First-principles data

With r2SCAN, we obtain for Mn4Rh3Pd2Hg3 (space group Pmmm) a magnetization M of 0.00 Bohr magnetons per atom. Calculations on As2O3 (space group Cc) with r2SCAN yield a magnetization M of 0.00 Bohr magnetons per atom. Calculations on triclinic Mg6Sn7O20 (space group P-1) with r2SCAN yield a magnetization M of 0.00 Bohr magnetons per atom. Calculations on ZnCl2 (space group P42/nmc) with r2SCAN yield a magnetization M of 0.00 Bohr magnetons per atom. Calculations on tetragonal Zr2GeSiSe2 (space group P-4m2) with r2SCAN yield a magnetization M of 0.00 Bohr magnetons per atom. Calculations on orthorhombic Fe2VO4(AsO4) (space group Pmmn) with r2SCAN+U yield a magnetization M of 0.00 Bohr magnetons per atom. Calculations on hexagonal Ta5Ge3B (space group P6_3/mcm) with r2SCAN yield a magnetization M of 0.00 Bohr magnetons per atom. Calculations on BaIrGa4 (space group Pmma) with r2SCAN yield a magnetization M of 0.00 Bohr magnetons per atom. Calculations on orthorhombic Co2SiB2 (space group Cmmm) with r2SCAN yield a magnetization M of 0.00 Bohr magnetons per atom. With r2SCAN, we obtain for tetragonal Ca3SiO5 (tricalcium silicate) (space group I4/m) a magnetization M of 0.00 Bohr magnetons per atom. Calculations on monoclinic PdP2 (palladium diphosphide) (space group C2/c) with r2SCAN yield a magnetization M of 0.00 Bohr magnetons per atom. With r2SCAN, we obtain for hexagonal Mo4AuN2 (space group P6_3/mmc) a magnetization M of 0.00 Bohr magnetons per atom. With r2SCAN+rVV10, we obtain for rhombohedral HgCd4Te5 (space group R3m) a magnetization M of 0.00 Bohr magnetons per atom. Calculations on NdSbO4 (space group C2/c) with r2SCAN (remark: 4f moments left out) yield a magnetization M of 0.00 Bohr magnetons per atom. Calculations on orthorhombic GeSi4H2 (space group Cmcm) with r2SCAN+D4 yield a magnetization M of 0.00 Bohr magnetons per atom. With r2SCAN, we obtain for rhombohedral ZnHfN2 (space group R-3m) a magnetization M of 0.00 Bohr magnetons per atom.